Calculated properties

According to r2SCAN on HSE06 geometries, the nitrogen–zirconium complex (N(O)–Zr(Si)) in low quartz (silica) (charge +2, spin 1/2, about C1 symmetry, nucleus: O with 2 Si at 1.58 to 1.61 Å, 3.45 Å from the atom with the most spin) has an eQV_zz/h at the ¹⁷O nucleus of -4.93 MHz and an integrated spin magnetization in the atom's Voronoi volume of 0.015 electrons. At the r2SCAN on HSE06 geometries level, C on O's site next to Hf on Zr's site in monoclinic ZrO2 (P21/c) (charge +1, spin 1/2, on the O site with 3 Zr at a mean 2.09 Å, about C1 symmetry, nucleus: O with 1 C at 1.44 Å and 3 Zr at 2.23 to 2.24 Å, 1.44 Å from the atom with the most spin) shows an eQV_zz/h at the ¹⁷O nucleus of -7.17 MHz and an integrated spin magnetization in the atom's Voronoi volume of 0.077 electrons. At the r2SCAN on HSE06 geometries level, the carbon–silicon complex (C(O)–Si(Hf)) in o-hafnium oxide (Pca21) (charge -1, spin 1/2, on the O site with 4 Hf at a mean 2.18 Å, about C1 symmetry, nucleus: O with 4 Hf at 2.11 to 2.29 Å, 2.75 Å from the atom with the most spin) (remark: this charge is never the stable one; the electron may be partly the host's own; the sign means little, as η is near 1) shows an eQV_zz/h at the ¹⁷O nucleus of -1.03 MHz. According to r2SCAN on HSE06 geometries, the phosphorus–phosphorus complex (P(Si)–P(Si)) in sinoite (disilicon dinitride oxide) (charge -1, spin 1/2, about C1 symmetry, nucleus: O with 2 Si at 1.62 Å, 3.16 Å from the atom with the most spin) (remark: this charge is never the stable one) has an eQV_zz/h at the ¹⁷O nucleus of -5.31 MHz and an integrated spin magnetization in the atom's Voronoi volume of 0.039 electrons. At the r2SCAN on HSE06 geometries level, the aluminum–titanium complex (Al(Zr)–Ti(Hf)) in ordered Hf0.5Zr0.5O2 (Pc) (polar orthorhombic phase, Hf and Zr in alternate (001) planes, charge -2, spin 1/2, about C1 symmetry, nucleus: O with 1 Ti at 2.02 Å and 2 Zr at 2.03 to 2.15 Å, 2.02 Å from the atom with the most spin) shows an eQV_zz/h at the ¹⁷O nucleus of 1.50 MHz and an integrated spin magnetization in the atom's Voronoi volume of 0.001 electrons. According to r2SCAN on HSE06 geometries, the aluminum–hydrogen complex (Al(Ti)–H(i)) in anatase (titanium dioxide) (charge +1, spin 1/2, about Cs symmetry, nucleus: O with 1 Al at 1.92 Å and 2 Ti at 1.92 to 1.97 Å, 2.63 Å from the atom with the most spin, mean of 2 alike) (remark: a lower, rearranged state exists) has an eQV_zz/h at the ¹⁷O nucleus of -1.42 MHz and an integrated spin magnetization in the atom's Voronoi volume of 0.050 electrons. According to r2SCAN on HSE06 geometries, Ru on Ti's site in tetragonal SrTiO3 (I4/mcm) (charge +1, spin 3/2, about C1 symmetry, nucleus: O with 1 Ru at 1.91 Å, 1 Ti at 2.06 Å and 2 Sr at 2.68 Å, 1.91 Å from the atom with the most spin) (remark: some of the distortion may be the host's own) has an eQV_zz/h at the ¹⁷O nucleus of -4.07 MHz and an integrated spin magnetization in the atom's Voronoi volume of 0.169 electrons. According to r2SCAN on HSE06 geometries, the calcium–hydrogen complex (Ca(Ga)–H(i)) in β-gallium oxide (C2/m) (charge +1, spin 1/2, on the Ga site with 6 O at a mean 2.00 Å, about C1 symmetry, nucleus: O with 3 Ga at 1.86 to 1.95 Å, 2.77 Å from the atom with the most spin) has an eQV_zz/h at the ¹⁷O nucleus of 6.16 MHz and an integrated spin magnetization in the atom's Voronoi volume of 0.056 electrons. According to HSE, N on Ge's site next to interstitial O in diamond-cubic Ge (Fd-3m) (at the measured lattice, charge 0, spin 1/2, about C1 symmetry, nucleus: O with 2 Ge at 1.77 to 1.80 Å, part of the defect, 3.48 Å from the atom with the most spin) has an eQV_zz/h at the ¹⁷O nucleus of -6.84 MHz, an asymmetry parameter of the electric-field-gradient (EFG) tensor of 0.64, an integrated spin magnetization in the atom's Voronoi volume of 0.008 electrons and an atomic p spin population ρp (PAW sphere) of 0.003 electrons. According to DD-PBE0 on HSE06 geometries, a vanadium atom occupying a hafnium lattice site in zircon-type hafnium silicate (charge -1, spin 1, about Cs symmetry, nucleus: O with 1 Si at 1.62 Å, 1 V at 2.10 Å and 1 Hf at 2.22 Å, 2.1 Å from the atom with the most spin, mean of 2 alike) (remark: the sign means little, as η is near 1) has an eQV_zz/h at the ¹⁷O nucleus of 3.40 MHz. At the r2SCAN on HSE06 geometries level, the calcium–nitrogen complex (Ca(Y)–N(O)) in bixbyite yttrium oxide (charge +2, spin 1, on the Y site with 6 O at a mean 2.28 Å, about C1 symmetry, nucleus: O with 1 N at 1.26 Å, 1 Ca at 2.39 Å and 2 Y at 2.62 to 2.63 Å, 1.26 Å from the atom with the most spin) shows an eQV_zz/h at the ¹⁷O nucleus of -7.93 MHz and an integrated spin magnetization in the atom's Voronoi volume of 0.537 electrons. At the r2SCAN on HSE06 geometries level, the fluorine–lanthanum complex (F(O)–La(Al)) in alpha-alumina (charge 0, spin 1/2, about C1 symmetry, nucleus: O with 4 Al at 1.86 to 2.07 Å, 2.03 Å from the atom with the most spin) (remark: this charge is never the stable one) shows an eQV_zz/h at the ¹⁷O nucleus of 2.62 MHz and an integrated spin magnetization in the atom's Voronoi volume of 0.073 electrons. According to r2SCAN on HSE06 geometries, an oxygen divacancy (V(O)–V(O)) in rutile germanium dioxide (charge +1, spin 1/2, about C2h symmetry, nucleus: O with 3 Ge at 1.88 to 1.93 Å, 1.93 Å from the atom with the most spin, mean of 2 alike) has an eQV_zz/h at the ¹⁷O nucleus of 8.25 MHz and an integrated spin magnetization in the atom's Voronoi volume of 0.001 electrons. According to HSE, Mo on Zn's site in wurtzite ZnO (P63mc) (charge +3, spin 1/2, about Cs symmetry, nucleus: O with 4 Zn at 1.94 to 1.98 Å, 4.02 Å from the atom with the most spin, mean of 2 alike) (remark: the sign means little, as η is near 1) has an eQV_zz/h at the ¹⁷O nucleus of -0.34 MHz and an asymmetry parameter of the electric-field-gradient (EFG) tensor of 0.94.